PET-OMat-S (machine-learned potential) run on hexagonal Rb2NaP (space group P63/mmc), neutral vacancy on the rubidium sublattice (VRb), 32-atom cell, chemical potentials of the pure elements finished: defect formation energy = 0.5 eV